Computed values

## Ag at the Σ13(510)[001] symmetric tilt GB in bcc Mo, 1.32 solute atoms per nm²
RPBE results
remark: the same calculation in r2SCAN missed its lab check
segregation energy at the most stable site, relative to the most stable site in bulk Mo (negative = bound): -1.18 eV